## KCoInCl6 (C2, monoclinic)
r²SCAN+U+rVV10 results
valence-band separation Ev1 − Ev2 within the VBM spin channel: 0.02 eV

## Ba2AgO2Br (R-3m, rhombohedral)
r²SCAN+rVV10 results
mean Bader charge on silver atoms: 0.34 e
mean Bader charge on barium atoms: 1.52 e
mean Bader charge on oxygen atoms: -1.29 e
mean Bader charge on bromine atoms: -0.80 e